Formula	System	Functional	Remark	⁷¹Ga C_Q [MHz]
amorphous In-Ga-Zn oxide (In:Ga:Zn = 2:3:1)	Ga atom (bonded to 5 O at 1.85 to 2.02 Å), defect-free, quenched sample 3	r²SCAN with semicore states	such values missed their lab check; a learned potential made the glass	-12.8